AuCuIn (No. 107), Sn at the In position (SnIn), Sn doping level: 11.1% by DFT (PBEsol) => DOS near EF (about ±0.4 eV) 0.301 states/eV per atom